Simulation summary

a-InGaZnO$_{4}$ model prepared by cooling at 3 K/ps, O atom (bonded to 2 Ga and 2 Zn; 2.68 Å from the defect) at an O vacancy holding one H (charge +1; as H on metal; the missing O was bonded to 1 In and 2 Ga; nearest metals Ga at 1.5 Å, Ga at 2.0 Å, In at 2.5 Å, In at 3.2 Å and Ga at 3.6 Å)
functional: HSE06 on r²SCAN geometries
remark: such values missed their lab check; a learned potential made the glass; includes a lasting rearrangement of the glass
electric quadrupole coupling constant C_Q of the O-17 nucleus: -2.67 MHz